[r²SCAN+rVV10] BeTe(110)/CuInS2(110) junction: work of separation = 1.33 J/m², shortest distance across = 2.07 Å, interface dipole = -0.01 eV
[r²SCAN+rVV10] P-3m1 Mg(OH)2(0001) on monolayer MoTe2 (remark: this method missed its lab check): static permittivity of the film's bulk crystal along the normal = 4.10, electronic permittivity of the film's bulk crystal along the normal = 2.56
[r²SCAN+rVV10] Sb(0001) on KTaO3(110) (cubic perovskite structure) (remark: this method failed a lab check: a work of adhesion's change between two substrates): work of separation = 0.30 J/m², work of adhesion (at most twice the metal's surface energy) = 0.30 J/m², contact angle = 90 degrees
[r²SCAN+rVV10 with HSE06 band edges] BaSrTi2O6(110) [perovskite (100)] grown on TlBiS2(01-12): valence offset (film less substrate) = -2.53 eV
[r²SCAN+rVV10] Nb5N6(0001)/Mg3Sb2(0001) junction: shortest distance across = 2.07 Å, interface dipole = 0.42 eV
[r²SCAN+rVV10] Pm-3m ScAl3(111) on C2/m NbTe2(20-1): work of separation = 0.86 J/m², shortest distance across = 2.77 Å, contact potential = -0.61 eV
[r²SCAN+rVV10 with HSE06 band edges] MoSi2(110) contact to antimonene monolayer (remark: this method failed a lab check: a barrier's change between two contacts, against spectra): electron barrier = 0.601 eV, hole barrier = 0.868 eV
[r²SCAN+rVV10] Bi2Ru2O7(110)/Sr3BiN(110) junction (remark: this method failed a lab check: work of separation): work of separation = 1.54 J/m²
[r²SCAN+rVV10 with HSE06 band edges] NaI(110) covered by Ni(111) (remark: this method failed a lab check: a barrier's change between two metals on one substrate): electron barrier = 1.57 eV, hole barrier = 2.90 eV
[r²SCAN+rVV10 with HSE06 band edges] Ba2In2O5(100) covered by LiZn(100) (remark: this method failed a lab check: a barrier's change between two metals on one substrate): electron barrier = 0.23 eV, hole barrier = 1.95 eV
[DFT-r2SCAN] Mg3Al on amorphous Al2O3 (remark: a learned potential made the glass; this method failed a lab check: effective work function on HfO₂): effective work function = 3.354 eV
[DFT-r2SCAN] amorphous SiO2/largely crystalline HfO2 with an oxide layer of 50% Ga and 50% Yb (remark: a learned potential made the glass): threshold shift = 0.029 V, added thickness = 2.250 Å, energy per cation from its crystalline oxide = 0.203 eV